r2SCAN predicts that NbTa2CN2 (space group No. 187) has a ρph(300 K) in the ab plane of 17.15 uOhm cm, a c-axis electron-phonon resistivity at room temperature of 97.74 uOhm cm and an electron mean free path λ (300 K) of 6.677 nm.
PBEsol gives rock-salt YAs (space group Fm-3m) (-1.5% biaxial strain in the (001) plane) a ρph(300 K) in the ab plane of 17.54 uOhm cm, a c-axis electron-phonon resistivity at room temperature of 19.60 uOhm cm, an electron-phonon coupling constant λ of 0.109 and an electron mean free path λ (300 K) of 29.96 nm.
PBEsol gives ZnNaGe (space group No. 129) (in the NaAlGe lattice) a ρph(300 K) in the ab plane of 25.40 uOhm cm, a c-axis electron-phonon resistivity at room temperature of 103.6 uOhm cm, an electron-phonon coupling constant λ of 0.784 and an electron mean free path λ (300 K) of 5.580 nm.
PBEsol gives B2 ZnY (space group No. 221) ((001) biaxial strain, ε∥ = +2%, ε⊥ = 0) a ρph(300 K) in the ab plane of 58.85 uOhm cm, a c-axis electron-phonon resistivity at room temperature of 70.21 uOhm cm, an electron-phonon coupling constant λ of 0.714 and an electron mean free path λ (300 K) of 2.045 nm. When unstrained ZnY (β' (ordered beta-brass type), Pm-3m) is measured, the resistivity is 30 μΩ cm (single crystal, 298 K, approximate value).